DFT results

compound; symmetry; system; theory; remark; result
orthorhombic Co8MoTaTi2; Pmm2; hafnium at the titanium position (next to 12 Co, 2 Ta and 2 Ti), 1 in 4; r²SCAN; doubtful; "DOS near EF (about ±0.4 eV) 0.997 states/eV per atom; spin polarisation of the electronic states near the Fermi level -21.72 %; total magnetic moment per cell 23.36 μB; largest local spin magnetic moment μ_spin 1.606 μB"
tetragonal Co9Nb2W; P4/mmm; tantalum at the niobium position, 1 in 8; r²SCAN+SOC; doubtful: it includes the strain energy of another functional's geometry; substitution energy E_sub -0.32 eV
orthorhombic N3ScTi2; Immm; (010) surface plane, 8.6 Å film; LDA; -; DOS near EF (about ±0.2 eV) 0.342 states/eV per atom
Mo2AlC; R3m; (11-20) surface, 7.5 Å film; LDA; doubtful: it includes the strain energy of another functional's geometry; γ_surf 2.87 J/m^2
tetragonal NiRu2W; P4/mmm; neutral nickel-on-tungsten antisite, 32-atom cell, from the pure elements; HSE; doubtful: it includes the strain energy of another functional's geometry; E_f 1.73 eV
tetragonal GaNi2O4; I41/amd; -; MS-PBEl; -; "DOS near EF (about ±0.4 eV) 0.395 states/eV per atom; spin polarisation of the electronic states near the Fermi level 99.67 %; largest local spin magnetic moment μ_spin 1.329 μB"
tetragonal Co2GaIr2Ti2Zn; P-4m2; manganese at the titanium position (site 2 of 2), 1 in 8; r²SCAN+rVV10; -; "DOS near EF (about ±0.4 eV) 0.355 states/eV per atom; spin polarisation of the electronic states near the Fermi level 38.34 %; total magnetic moment per cell 7.93 μB; largest local spin magnetic moment μ_spin 3.373 μB"
tetragonal Hg8SeTe7; P-42m; -; GGA-PBEsol; -; "G_VRH 13.92 GPa; VRH-averaged elastic modulus E 37.69 GPa; single-crystal elastic constant C11 53.55 GPa; single-crystal elastic constant C12 37.91 GPa; single-crystal elastic constant C13 37.86 GPa"
cubic AgAlHfPd; F-43m; lead at the aluminum position, 1 in 8; HSE; -; substitution energy E_sub 1.02 eV
Fe5Ir; Cmmm; (010) surface, 8.6 Å film; r²SCAN; -; magnetic moment 2.66 Bohr magnetons per atom
CaMgScIn; F-43m; -; r²SCAN+rVV10; -; DOS near EF (about ±0.4 eV) 0.606 states/eV per atom
tetragonal Ir3Rh5; P4/mmm; (110) surface plane, 3.8 Å film; r²SCAN; -; γ_surf 2.86 J/m^2
tetragonal Ir2P2Y; P4/nmm; (100) surface plane, 4.1 Å film; r²SCAN; -; workfunction 4.35 eV
Co4N; Pm-3m; Zn substituting for Co (12-fold site), 1 in 32; GGA-PBEsol; -; "DOS near EF (about ±0.4 eV) 1.140 states/eV per atom; spin polarisation of the electronic states near the Fermi level -67.12 %; total magnetic moment per cell 46.41 μB; largest local spin magnetic moment μ_spin 1.951 μB"
rhombohedral BiLiO6Zr2; R3; -; MACE-MPA-0 (machine-learned potential); -; "G_VRH 34.52 GPa; VRH-averaged elastic modulus E 90.80 GPa; single-crystal elastic constant C11 149.4 GPa; single-crystal elastic constant C12 59.38 GPa; single-crystal elastic constant C13 40.58 GPa; single-crystal elastic constant C33 157.9 GPa"
orthorhombic Ge4Sc3; Cmcm; neutral germanium-site vacancy (next to 3 Ge and 6 Sc), 42-atom cell; GGA-PBEsol; -; DOS near EF (about ±0.4 eV) 0.452 states/eV per atom
tetragonal Cu4GaSn3Sr2; P-4m2; neutral gallium-on-tin antisite (4-fold site), 30-atom cell, from the pure elements; r²SCAN; doubtful; E_f 0.06 eV
tetragonal Cd2Mg2Te5Zn; I-4m2; neutral zinc-site vacancy, 50-atom cell, from the pure elements; SevenNet-l3i5+D3(BJ) (machine-learned potential); -; E_f 1.40 eV
Y2Pt3AlGe4; P-4m2; In substituting for Ge (site 3 of 3), 1 in 16; PET-MAD-S 1.6 (machine-learned potential); -; substitution energy E_sub 0.66 eV
Ag2HgGeSTe3; Cm; -; evGW0@r²SCAN; -; "theoretical largest energy gap near the Fermi level 0.608 eV; theoretical energy of the lowest unoccupied state relative to the highest occupied state 0.608 eV"
Ti4Pd4Zn; I4/mmm; (001) surface, 7.6 Å film; GGA-PBEsol; -; workfunction 4.15 eV
monoclinic PtSiY2; P21/m; (001) surface plane, 7.3 Å film; HSE; doubtful: it includes the strain energy of another functional's geometry; γ_surf 1.31 J/m^2
ilmenite-type zinc metastannate; R-3; cadmium at the tin position, 25% Cd; r²SCAN; -; "total magnetic moment per cell 2 μB; largest local spin magnetic moment μ_spin 0.314 μB"
wurtzite CdSe; P63mc; (10-10) surface, 14.9 Å film; r²SCAN; -; γ_surf 0.32 J/m^2